KNbSiO5 (C2/c) by r2SCAN -> m_e* 1.40 m₀
CuAsO4 (C2/m) by r2SCAN+rVV10 -> m_e* 5.50 m₀
ordered AgAlTe0.5S1.5 (C2) by r2SCAN -> m_e* 0.24 m₀
BaPtH4 (Immm) by r2SCAN -> m_e* 0.36 m₀
Pm2GeCl2 (R-3m) by r2SCAN+rVV10 -> m_e* 0.31 m₀
NaHSeO4 (sodium hydrogen selenate) (P2_1/c) by r2SCAN -> m_e* 0.64 m₀
RbKP3 (Fmmm) by r2SCAN+rVV10 -> m_e* 0.70 m₀
AgPS2 (R-3) by r2SCAN -> m_e* 2.20 m₀
Tl2Cu2ZrS4 (C2/m) by r2SCAN -> m_e* 0.60 m₀
Tl2PmP2S7 (C2/m) by r2SCAN+rVV10 -> m_e* 1.10 m₀
C13H16O4S2 (P21) by r2SCAN+rVV10 -> m_e* 11.00 m₀
LiAgHg2Br6 (R-3) by r2SCAN+rVV10 -> m_e* 0.35 m₀
BaB2O4 (BBO) (R-3c) by r2SCAN -> m_e* 0.61 m₀
LiCuSn2Cl6 (R3) by r2SCAN+rVV10 -> m_e* 0.74 m₀
Sr6ZnRu2O12 (C2/m) by r2SCAN -> m_e* 13.00 m₀
TlAsClF3 (P-1) by r2SCAN -> m_e* 0.91 m₀
C8H18Si2 (P2_1/c) by r2SCAN+rVV10 -> m_e* 3.00 m₀
FeGa2S4 (I-42m) by r2SCAN -> m_e* 1.20 m₀
Cs4PrAc3O8 (R-3m) by r2SCAN -> m_e* 0.58 m₀
RbNaY2F8 (Pmmm) by r2SCAN -> m_e* 0.66 m₀
C10H13Cl3N4Ni (Cc) by r2SCAN+rVV10 -> m_e* 31.00 m₀
Sr2AcPaP4 (P2/m) by r2SCAN+rVV10 -> m_e* 0.46 m₀
LiRhCl4 (P2/m) by r2SCAN+rVV10 -> m_e* 1.50 m₀
CsK2TaO4 (I-42m) by r2SCAN -> m_e* 0.54 m₀